DFT results

We ran BSE on r²SCAN on CsAuCl4 (space group C2/c) and found that its Cl K-edge XLD is 0.56 Mb and its redshift of the first chlorine K-edge peak from the conduction band onset by the Bethe-Salpeter equation is 2.9 eV.
We ran BSE on r²SCAN on SnClF (space group Pnma) and found that its Cl K-edge XLD is 0.25 Mb and its redshift of the first chlorine K-edge peak from the conduction band onset by the Bethe-Salpeter equation is 0.4 eV.
We ran BSE on r²SCAN on potassium copper chloride (K2CuCl5) (space group I4mm) and found that its Cl K-edge XLD is 0.19 Mb and its redshift of the first chlorine K-edge peak from the conduction band onset by the Bethe-Salpeter equation is 1.1 eV.
When Ca2CuO2Cl (space group R-3m) is calculated with BSE on r²SCAN, the Cl K-edge XLD is 0.20 Mb and the redshift of the first chlorine K-edge peak from the conduction band onset by the Bethe-Salpeter equation is -1.3 eV.
We ran BSE on r²SCAN on Ho2CCl2 (space group R-3m) and found that its Cl K-edge XLD is 0.06 Mb and its redshift of the first chlorine K-edge peak from the conduction band onset by the Bethe-Salpeter equation is -3.3 eV.